First-principles data

Calculations on a surface Ta atom (bonded to 10 Ta, and to O and C of the adsorbate; level with the adsorbate-free surface's top heavy atom) beside reacted acetic acid (split into C2H3O (on Ta) and OH (on Ta)) on adsorbate-free Ta(110) (coverage 0.81 per nm²) with r²SCAN ΔSCF on r²SCAN+rVV10 geometries (remark: other products may be lower) yield a Ta 4f7/2 binding energy (referenced to the Fermi level, calibrated to one measured line) of 22.15 eV, a Ta 4f7/2 core-level shift with respect to the substrate line of 0.58 eV, a Ta 4f7/2 core-level shift excluding final-state screening, relative to the same line of the substrate of 0.62 eV and a screening component of the substrate-referenced tantalum 4f7/2 binding-energy shift of -0.04 eV.